First-principles data

Q: What does r2SCAN ΔSCF on r2SCAN+rVV10 geometries give for an O atom (bonded to C) of intact adsorbed Co(CO)3(NO) on hydroxylated m-HfO₂(1̄11) slab with 2.3 singly coordinated and 2.3 bridge-bonded OH groups per nm² of surface (coverage 0.76 per nm²) (remark: not checked against measurements; a bond of the surface opens)?
A: The core-level O 1s binding-energy shift (relative to O bonded to C in gaseous Co(CO)3(NO)) is -1.73 eV, the initial-state part of the O 1s shift (relative to O bonded to C in gaseous Co(CO)3(NO)) is -0.50 eV and the final-state (screening) part of the O 1s shift (relative to O bonded to C in gaseous Co(CO)3(NO)) is -1.23 eV.